Calculated properties

Calculations on orthorhombic Mo-W-Cr-Ni compound MoWCr$_{2}$Ni$_{2}$ (Imm2, #44) (superlattice period 1 + 1) with DFT (PBEsol) yield an atomic volume of 12.2 Å3/atom.

With PET-OMAD-S+D3(BJ) (machine-learned potential), we obtain for Al2SeSBr2 (Pm) an enthalpy of formation of -1.11 eV atom⁻¹.

Calculations on cubic Hf-Pd compound HfPd$_{3}$ (Pm$\bar{3}$m, #221) with HSEsol yield a calculated energy gap of 0.00 eV.

Calculations on NbTaCo3Ir (R3m) with r2SCAN meta-GGA yield a magnetic moment per atom of 0.82 μB/atom.

Calculations on tetragonal yttrium scandium gallium carbide Y$_{2}$ScGaC (P4/mmm, #123) with r2SCAN meta-GGA yield a calculated energy gap of 0.00 eV.

Calculations on monoclinic Sc$_{2}$MnFeCoAl (P2$_{1}$/m, #11) (superlattice period 1 + 1) with PBEsol+DMFT yield a max. long-lived d moment (PM state) of 1.416 μB, an instantaneous d-shell moment (maximum over sites) of 2.421 μB and a quasiparticle mass enhancement of 2.303.

With TASK, we obtain for orthorhombic ordered Sc$_{0.5}$Ga$_{0.5}$N (Pmc2$_{1}$, #26) an average electron effective mass of 0.34 m_0.

Calculations on tetragonal Li$_{2}$Nb$_{2}$FeRuPb$_{2}$ (P$\bar{4}$m2, #115) (superlattice period 1 + 1) with DFT-LDA (remark: doubtful) yield an average electron effective mass of 0.43 m_0.

Calculations on ZrNb2MoS8 (Cm) with optPBE-vdW yield a DOS within ~0.4 eV of E$_{F}$ of 0.562 states/eV per atom.

With DFT (PBEsol), we obtain for orthorhombic ordered Rb$_{0.5}$K$_{0.5}$O (Aem2, #39) (superlattice period 1 + 1) a transverse wave speed c$_{T}$ in a polycrystalline solid of 2.120 km s⁻¹ and a θ$_{D}$ from elastic constants of 259.9 K.

With HSE06 hybrid DFT, we obtain for orthorhombic nickel platinum germanide NiPtGe$_{4}$ (P2$_{1}$2$_{1}$2, #18) (superlattice period 2 + 2) a calculated energy gap of 0.00 eV.

Calculations on monoclinic Sc-Mn-Co-Al compound Sc$_{2}$Mn$_{2}$CoAl (C2/m, #12) with rMS-RPBEl (remark: doubtful: it includes the strain energy of another functional's geometry) yield an enthalpy of formation of -0.20 eV atom⁻¹.

With DFT (PBEsol), we obtain for tetragonal magnesium lead phosphide MgPbP$_{2}$ (I$\bar{4}$2d, #122) an atomic volume of 26.2 Å3/atom.

Calculations on monoclinic ordered Cu2GeTe0.5S0.5Se2 (Cm) (periodic 1/1 multilayer) with HSE06 hybrid DFT yield a calculated energy gap of 0.79 eV.

Calculations on tetragonal Li-Cu-Pd-In compound LiCu$_{2}$Pd$_{2}$In (P$\bar{4}$m2, #115) (superlattice period 2 + 2) with PET-MAD-S 1.6 (machine-learned potential) yield an enthalpy of formation of -0.23 eV atom⁻¹.

With WC, we obtain for trigonal sodium strontium sulfide Na$_{2}$SrS$_{2}$ (P$\bar{3}$m1, #164) an average electron effective mass of 0.27 m_0.